- Hg3GeS2F6 [P-3m1]: r²SCAN + spin-orbit coupling r2SCAN band gap with spin-orbit coupling 3.45 eV
- La4Pd2Ga5 [P2/m]: r²SCAN average Bader volume of La 23.3 Å3, average Bader volume of Pd 23.6 Å3, average Bader volume of Ga 25.0 Å3
- Cu2KSb2Y [P-3m1]: r²SCAN+rVV10 spectral width of the hyperbolic regime 0.40 eV, interband ε2 averaged over 800–2500 nm 1.9
- Ta4BC [P2/m]: r²SCAN reflectivity at 450 nm 49 %, reflectivity at 550 nm 49 %, reflectivity at 633 nm 50 %, reflectivity at 650 nm 50 %
- V2Co2Au [P4/mbm]: r²SCAN magnitude of the V spin magnetic moment with spin-orbit coupling 0.15 μ_B, magnitude of the Co spin magnetic moment with spin-orbit coupling 0.92 μ_B
- Mo2O8PbTl2 [R-3m]: r²SCAN n(Tl 6s) per atom summed over filled states 1.8, occupied Tl 6s band centre relative to the VBM -2.37 eV, n(Tl 6p) per atom summed over filled states 0.5, occupied Tl 6p band centre relative to the VBM -3.21 eV, n(Pb 6s) per atom summed over filled states 1.9, occupied Pb 6s band centre relative to the VBM -5.48 eV
- Pd2HfSi [Cmcm]: r²SCAN first-neighbor distance r(Pd–Si) 2.45 angstrom, first-neighbor distance r(Hf–Si) 2.75 angstrom
- CsInVCl6 [P312]: r²SCAN+U+rVV10 E_hull 30 meV atom⁻¹, density 2.99 g/cm^3